DFT results

formula	symmetry	system	theory	result
GaN	-	beryllium dopant on a gallium site neighboring a beryllium dopant on a gallium site, -1 charge state, S = 1/2, symmetry close to Cs	DD-PBE0 on HSE06 geometries	combined contribution of all beryllium atoms to the net spin magnetisation 0.01 electrons; combined contribution of all gallium atoms to the net spin magnetisation 0.00 electrons; combined contribution of all nitrogen atoms to the net spin magnetisation 0.99 electrons
C	Fd3̄m	beryllium-vacancy complex, -3 charge state, S = 1/2, symmetry close to Cs	DD-PBE0 on HSE06 geometries	combined contribution of all beryllium atoms to the net spin magnetisation 0.00 electrons; combined contribution of all carbon atoms to the net spin magnetisation 1.00 electrons